Simulation summary

formula & space group & functional & enthalpy of formation [eV/atom] \\
\hline
LaNi2In & Pmma & r2SCAN meta-GGA & -0.42 \\
triclinic ordered SiTe$_{0.875}$S$_{0.125}$ & P$\bar{1}$, triclinic & r²SCAN+D4 & 0.23 \\
tetragonal CaPdHg$_5$ & P4/mmm, tetragonal & r2SCAN meta-GGA & -0.33 \\
orthorhombic Cu$_2$CdIn$_2$Se$_5$ & C222$_1$, orthorhombic & r2SCAN meta-GGA & -0.59 \\
monoclinic PrMnO$_4$ & P2$_1$/c, monoclinic & r²SCAN+rVV10 & -2.65 \\
triclinic SrAs$_2$S$_4$ & P1, triclinic & r2SCAN meta-GGA & -0.79 \\
orthorhombic Cu$_{12}$Ga$_3$Ge & Pmm2, orthorhombic & r2SCAN meta-GGA & -0.07 \\
cubic Pa$_{15}$MoN$_{16}$ & Im$\bar{3}$m, cubic & r2SCAN meta-GGA & -1.68 \\
tetragonal ScB$_4$ & P4/mbm, tetragonal & r2SCAN meta-GGA & -0.53 \\
monoclinic SrRh$_3$P$_2$ & C2/m, monoclinic & r2SCAN meta-GGA & -0.93 \\
In16CAs15 & I-43m & r²SCAN+rVV10 & -0.26 \\
NaCdSbS3 & C2/c & r2SCAN meta-GGA & -0.80 \\
trigonal In$_2$SnSe & P$\bar{3}$m1, trigonal & r²SCAN+rVV10 & -0.18 \\
orthorhombic Ho$_8$Cr$_7$O$_{28}$(PO$_4$) & I222, orthorhombic & r²SCAN+U & -2.90 \\
Sm2SeS2 & Immm & r²SCAN+rVV10 & -2.30 \\
tetragonal ZrPt$_5$As & P4/mmm, tetragonal & r2SCAN meta-GGA & -0.76 \\